{"compound": "Ti5Ir6Zn", "space_group": "#71", "method": "PBEsol", "elastic Debye temperature [K]": 357.5}
{"compound": "NiO2F", "space_group": "#20", "method": "PBEsol", "elastic Debye temperature [K]": 479.8}
{"compound": "ordered NbNiGe0.5Si0.5", "space_group": "#26", "method": "PBEsol", "elastic Debye temperature [K]": 467.4}
{"compound": "NiPt5Al2", "space_group": "#139", "method": "EAM (force field)", "elastic Debye temperature [K]": 281.8}
{"compound": "Ca6Si2SO", "space_group": "#12", "method": "PBEsol+D3", "elastic Debye temperature [K]": 364.8}
{"compound": "Sc2Cr2CSi2", "space_group": "#12", "method": "PBEsol", "elastic Debye temperature [K]": 593.5}
{"compound": "SnZrBr6", "space_group": "#148", "method": "PBEsol", "elastic Debye temperature [K]": 158.8}
{"compound": "Sr6Si2SO", "space_group": "#12", "method": "r²SCAN", "elastic Debye temperature [K]": 250.9}
{"compound": "RhPt3In", "space_group": "#63", "method": "PBEsol", "elastic Debye temperature [K]": 280.8}
{"compound": "ordered Ba0.5Sr0.5PtPb3", "space_group": "#38", "method": "r²SCAN", "elastic Debye temperature [K]": 106.1}
{"compound": "Y2IrSi2", "space_group": "#12", "method": "PBEsol", "elastic Debye temperature [K]": 392.2}
{"compound": "MgTi2Mo", "space_group": "#123", "method": "optPBE-vdW", "elastic Debye temperature [K]": 312.2}
{"compound": "GaB2P3", "space_group": "#44", "method": "SevenNet-l3i5 (machine-learned potential)", "elastic Debye temperature [K]": 614.3}
{"compound": "Ta2CoSi2", "space_group": "#12", "method": "PBEsol", "elastic Debye temperature [K]": 442.5}
{"compound": "ordered CdSn0.5Ge0.5P0.5Sb1.5", "space_group": "#1", "method": "r²SCAN", "elastic Debye temperature [K]": 219.6}
{"compound": "V2MoFe", "space_group": "#51", "method": "PET-OMat-S (machine-learned potential)", "elastic Debye temperature [K]": 450.8}